Formula	Space group	System	Theory	Remark	Result
indium selenide (In2Se3)	Cc, #9	samarium on the indium site, 4a site at x = 0, y = 0.08, z = 0, growth conditions giving the lowest defect formation energy	r2SCAN+rVV10 with HSE06 band edges	-	formation energy with the Fermi level at midgap 1.60 eV
ZnGaON	Pca21	Li on Zn's site	r2SCAN with HSE06 band edges	further charges may be stable	number of unpaired electrons in the 0 charge state 1; number of unpaired electrons in the -1 charge state 0.00
weberite-type Ag2ZnFeF7	-	(010) facet, a half-occupied layer of F termination above a half-occupied layer of AgZn, a half-occupied layer of F and 2 F	r2SCAN+U	-	surface formation energy 0.52 J m⁻²
La2MgPd2	P4/mbm, tetragonal	(201) facet, Pd termination above La	r²SCAN	-	isotropic surface stress f (tensile positive) 0.5 N/m